Computed values

According to DFT (PBEsol), SnAl2BaO6 (space group R32) has a density of 6.095 g/cm³, a mean distance to the nearest neighbour of 1.999 Å, a lattice constant a of 5.349 Å, a lattice constant c of 13.39 Å and a mean distance from the Sn site to its 3 nearest neighbours of 2.055 Å. According to DFT (PBE), Pb2ZrTiO6 (space group R3m) has a density of 7.777 g/cm³, a mean distance to the nearest neighbour of 2.067 Å, a lattice constant a of 5.777 Å, a lattice constant c of 14.39 Å and a shortest distance from Pb to another atom of 2.472 Å. At the DFT (PBEsol) level, 6H-SiC (space group P63mc) (at 12 GPa, started as P63mc (form 2)) shows a density of 3.385 g/cm³, a mean distance to the nearest neighbour of 1.854 Å and a shortest distance from Si to another atom of 1.853 Å. Measurements on SiC (α (6H), P63mc) at ambient pressure find a density of 3.2 g/cm³. At the DFT (PBEsol) level, Y2GaBN4 (space group Pm) shows a density of 5.572 g/cm³, a mean distance to the nearest neighbour of 1.817 Å, a lattice constant a of 4.881 Å, a lattice constant b of 3.282 Å, a lattice constant c of 5.853 Å and a β of the conventional cell of 92.41 °. According to DFT (PBEsol), NbTiLaRbO6 (space group F-43m) has a density of 6.143 g/cm³, a mean distance to the nearest neighbour of 2.138 Å, a lattice constant a of 7.930 Å and a mean distance from the Rb site to its 12 nearest neighbours of 2.804 Å. At the DFT (PBE) level, B2 AlCo ((001) in-plane biaxial strain of -2%) shows a density of 6.275 g/cm³, a mean distance to the nearest neighbour of 2.454 Å, a shortest distance from Co to its first shell of neighbours of 2.454 Å, a longest distance from Co to its first shell of neighbours of 2.454 Å and a strain normal to the (001) plane of 2.154 %. As measured, unstrained AlCo (cubic, Pm-3m) has a density of 6.04 g/cm³ (theoretical density). At the DFT (PBE) level, BeSO4 (space group F-43m) shows a density of 1.937 g/cm³, a mean distance to the nearest neighbour of 1.490 Å, a lattice constant a of 7.116 Å and a mean distance from the Be site to its 4 nearest neighbours of 1.616 Å. As measured, BeSO4 (tetragonal, I-4) has a density of 2.443 g/cm³. According to DFT (PBE), Hg7S6Se (space group R3m) has a density of 7.213 g/cm³, a mean distance to the nearest neighbour of 2.603 Å, a lattice constant a of 4.269 Å, a lattice constant c of 73.30 Å and a mean distance from the Hg site to its 4 nearest neighbours of 2.616 Å. At the DFT (PBEsol) level, MoTiN (space group C2) shows a density of 7.405 g/cm³, a mean distance to the nearest neighbour of 2.043 Å, a lattice constant a of 8.055 Å, a lattice constant b of 5.930 Å, a lattice constant c of 5.928 Å and a β of the conventional cell of 90.61 °. At the DFT (PBE) level, In4As3P (space group P-43m) (uniaxial strain ε = +0.75% along [001]) shows a density of 5.176 g/cm³, a mean distance to the nearest neighbour of 2.628 Å, a shortest distance from In to its first shell of neighbours of 2.605 Å, a longest distance from In to its first shell of neighbours of 2.667 Å and a mean transverse strain of -0.272 %. At the DFT (PBEsol) level, WSnTe8 (space group P422) shows a density of 6.760 g/cm³, a mean distance to the nearest neighbour of 2.853 Å, a lattice constant a of 6.448 Å, a lattice constant c of 7.817 Å and a mean distance from the Sn site to its 8 nearest neighbours of 3.200 Å. According to DFT (PBEsol), Al4AgNi2Co (space group Pmmm) has a density of 6.423 g/cm³, a mean distance to the nearest neighbour of 2.493 Å, a lattice constant a of 2.899 Å, a lattice constant b of 5.860 Å, a lattice constant c of 5.967 Å and a mean distance from the Ag site to its 8 nearest neighbours of 2.650 Å.